crystal  space group  system  method  ΔE vs. Pm order [meV/atom]
ordered Mg0.5Zn0.5O  Pmm2  Pmm2-type ordering  rigid-ion Morse (force field)  0.452